DFT results

The (010) surface of Sc3BiS6 (P21/m) (3.8 Å film) was studied in DFT-HSE06, where its calculated smallest direct gap equals 3.138 eV.

Within DFT-HSE06, the (10-10) surface plane of Mg-Pt-Pd-Au compound Mg4Pt2PdAu (R-3m, No. 166) (thickness t = 5.2 Å) (remark: doubtful: it includes the strain energy of another functional's geometry) is found to have a surface energy of 1.27 J/m2.

The (110) surface plane of V-Mn-Co compound VMn2Co (Fm-3m, No. 225) (thickness t = 6.0 Å) was studied in MACE-MPA-0 (machine-learned potential), where its surface energy equals 2.20 J/m2.

Within DFT (LDA), Hf2Ta2V3C7 (R3m) is found to have a density of states within about 0.4 eV of the Fermi level of 0.379 states/eV per atom.

Within DFT (LDA), Cl on the S site (Cl_S) (site 1 of 2) in chromium sulfide (CrS2) (R3m, No. 160) (site fraction 1/32) is found to have a net spin moment of the cell of 1 μB and a largest spin moment on one atom of 0.693 μB.

CsRbHOCl (Cm) was studied in r²SCAN+D4, where its volume equals 26.5 Å³/atom.

Within DFT-PBEsol, Co5Ni3 (Cmmm) is found to have a volume of 10.4 Å³/atom.

As measured, USi2 (phase not stated) has a work function of 3 eV (thermionic emission). Within r²SCAN+SOC, the (100) surface plane of uranium silicide (USi2) (I4_1/amd, No. 141) (thickness t = 3.8 Å) is found to have a work function of 3.37 eV.

indium tin selenide (In3Sn3Se8) (R-3m, No. 166) was studied in DFT (LDA), where its density of states within about 0.4 eV of the Fermi level equals 0.408 states/eV per atom.

Within DFT-PBEsol, a neutral vacant La site (Va_La) (12-fold site) in La-Zn-Al compound La2Zn2Al3 (P2_1/m, No. 11) (28-atom supercell, referenced to the pure elements) is found to have a formation energy of 3.90 eV.

Within DFT-r2SCAN, Al2GeSe (110) (I-42d, No. 122) (thickness t = 4.1 Å) is found to have an ionization potential of 5.38 eV.

A (110) film of RuNi2Cu2Al5 (about 8 Å thick (on the ordered crystal's own axes), with In for the outermost Al) was studied in DFT-r2SCAN, where its work function equals 4.20 eV.

Li2AcBS4 (100) (I-42m, No. 121) (thickness t = 12.6 Å) was studied in DFT-r2SCAN, where its surface energy equals 0.76 J/m2.

Within DFT-r2SCAN, In on the Sn site (In_Sn) (site 1 of 2) in cadmium tin mercury telluride (Cd3Sn4HgTe8) (C2/m, No. 12) (site fraction 1/8) is found to have a substitution energy of -0.41 eV.

hafnium zirconium ruthenium sulfide (HfZr5RuS) (P1, No. 1) was studied in PET-OMat-S (machine-learned potential), where its bulk modulus equals 108 GPa.

strontium zinc antimonide (Sr2ZnSb2) (Cmc2_1, No. 36) was studied in DFT-r2SCAN, where its lattice constant a equals 4.654 Å, its lattice constant b equals 17.52 Å and its lattice constant c equals 7.941 Å.

Within DFT-HSE06, Ti on the Mg site (Ti_Mg) (site 2 of 2) in magnesium vanadium oxide (Mg3V2O8) (Cmce, No. 64) (site fraction 1/6) is found to have a substitution energy of -0.70 eV.

A neutral S vacancy (site 2 of 2) in AgS2 (P2/c) (24-atom cell, S-rich) was studied in DFT (LDA) (remark: doubtful: it includes the strain energy of another functional's geometry), where its formation energy equals 1.81 eV.

Within DFT-HSE06, the (100) surface of Pd3Ni7 (C2/m) (12.7 Å film) (remark: doubtful: the cells may be in different spin or electronic states, so their differences needn't come from the stated change) is found to have a density of states within about 0.2 eV of the Fermi level of 0.255 states/eV per atom, a spin polarisation near the Fermi level of -22.25 % and a largest spin moment on one atom of 1.157 μB.

Within DFT-PBEsol, the (100) surface plane of barium ruthenium phosphide (BaRuP) (P4/nmm, No. 129) (thickness t = 4.0 Å) (remark: doubtful) is found to have a density of states within about 0.2 eV of the Fermi level of 1.137 states/eV per atom.

Within r²SCAN+SOC, the (11-20) surface plane of titanium tantalum niobium carbide (TiTaNb2C3) (R3m, No. 160) (thickness t = 4.7 Å) is found to have a calculated band gap of 0.00 eV.

Within DFT-HSE06, potassium calcium bromide (KCaBr3) (R-3, No. 148) is found to have a formation energy of -2.15 eV/atom.

Within DFT-PBEsol, a neutral Co-on-Se antisite (site 3 of 6) in a sheet of PdCo2Ta4Se12 (38-atom cell) is found to have a work function of 5.04 eV.

ordered InAs0.5Sb0.5 (110) (I-42d, No. 122) (thickness t = 6.7 Å) was studied in DFT-r2SCAN, where its mean distance to the nearest neighbour equals 2.682 Å, its distance between the film's outermost nuclei equals 5.183 Å and its shortest distance between two atoms equals 2.610 Å.